Compound, Symmetry, Case, Theory, "Distance from N to its nearest atom (at the core, charge +1) [Å]", "Löwdin charge of N (at the core, charge +1) [e]", Distance of its best site from the core's centre (charge +1) [Å], Excess Voronoi volume of its best site in the clean core (charge +1) [%]
zinc sulphide, "F4̄3m, #216", "N_S at the S core of the 30° Shockley partial dislocation, Burgers vector 1/6⟨112⟩, line along ⟨110⟩, glide plane (111), core structure: glide set, unreconstructed, one defect per 15.2 Å of line", DFT (r2SCAN), 1.80, -1.21, 0.5, 10.1